Calculated properties

DFT-HSE06 gives a titanium atom occupying an aluminum lattice site adjacent to a sulfur atom occupying a nitrogen lattice site (Ti_Al–S_N) in aluminum nitride (charge +1, spin 1/2, about Cs symmetry, nucleus: Ti with 4 N at 1.91 to 2.38 Å and 1 S at 2.36 Å, part of the defect and with the most spin) (remark: not checked against measurements) a ⁴⁷Ti QCC of -31.4 MHz and a η_Q of 0.68.